DFT results

RPBE gives Au (fcc) Σ=3 asymmetric tilt boundary, GB planes (55-1)/(117), rotation axis [1-10] (remark: the same calculation in r2SCAN missed its lab check; sensitive to the k-points) a σ<sub>GB</sub> (grain boundary energy) of 0.188 J/m^2.

r²SCAN predicts that the (40-41)[1-210] symmetric tilt grain boundary in hcp Ru (remark: this method missed its lab check) has a grain boundary formation energy of 1.8 J/m^2 and an interface excess volume per area of 0.23 Å.

HSE predicts that the twin boundary on the (001) plane of β-Ga<sub>2</sub>O<sub>3</sub> (remark: not checked against measurements) has a σ<sub>GB</sub> (grain boundary energy) of 0.627 J/m^2.

r²SCAN gives the Σ57 (445)[1-10] symmetric tilt grain boundary in CsCl-type RuAl (remark: not checked against measurements) a grain boundary formation energy of 1.638 J/m^2 and an interface excess volume per area of 0.33 Å.

r²SCAN predicts that the Σ73 (981)[-111] symmetric tilt grain boundary in bcc W (remark: this method missed its lab check) has a grain boundary formation energy of 1.942 J/m^2 and an interface excess volume per area of 0.15 Å.

RPBE gives the Σ3 (111)[1-10] symmetric tilt grain boundary in L12 Al3Sc (remark: not checked against measurements; sensitive to the k-points) a σ<sub>GB</sub> (grain boundary energy) of 0.059 J/m^2.

GGA-PBEsol gives the Σ21 (541)[-111] symmetric tilt grain boundary in bcc Fe (remark: the same calculation in r2SCAN missed its lab check) a σ<sub>GB</sub> (grain boundary energy) of 1.739 J/m^2.

GGA-PBEsol gives the Σ51 (551)[1-10] symmetric tilt grain boundary in rock-salt TaC (remark: not checked against measurements) a σ<sub>GB</sub> (grain boundary energy) of 1.950 J/m^2.

RPBE gives the Σ19 (331)[1-10] symmetric tilt grain boundary in bcc Ta (remark: the same calculation in r2SCAN missed its lab check; may depend on the cell's size) a σ<sub>GB</sub> (grain boundary energy) of 1.249 J/m^2.

RPBE predicts that the Σ73 (981)[-111] symmetric tilt grain boundary in fcc Al (remark: the same calculation in r2SCAN missed its lab check; a lower structure may exist; may depend on the cell's size) has a σ<sub>GB</sub> (grain boundary energy) of 0.318 J/m^2.

r²SCAN gives the Σ37 (610)[001] symmetric tilt grain boundary in CsCl-type IrAl (remark: not checked against measurements) a grain boundary formation energy of 1.284 J/m^2 and an interface excess volume per area of 0.43 Å.

r²SCAN gives the Σ99 (771)[1-10] symmetric tilt grain boundary in diamond-cubic Ge (remark: not checked against measurements; a lower structure may exist; may depend on the cell's size) a σ<sub>GB</sub> (grain boundary energy) of 0.423 J/m^2 and a grain-boundary free volume per unit area of 0.03 Å.

r²SCAN predicts that the Σ35 (513)[11-2] symmetric tilt grain boundary in rock-salt MgO (remark: not checked against measurements) has a σ<sub>GB</sub> (grain boundary energy) of 2.458 J/m^2 and a grain-boundary free volume per unit area of 0.72 Å.

RPBE predicts that [1-210] symmetric tilt grain boundary with (10-13) boundary plane in hcp Hf (remark: the same calculation in r2SCAN missed its lab check) has a σ<sub>GB</sub> (grain boundary energy) of 0.355 J/m^2.

GGA-PBEsol predicts that the Σ51 (551)[1-10] symmetric tilt grain boundary in CsCl-type NiAl (remark: not checked against measurements; may depend on the cell's size) has a σ<sub>GB</sub> (grain boundary energy) of 1.222 J/m^2.

RPBE gives the asymmetric 44.4° grain boundary (1 -11 5)/(-1 -1 1) (Σ21) in bcc Mo (remark: not checked against measurements) a grain boundary formation energy of 1.95 J/m^2.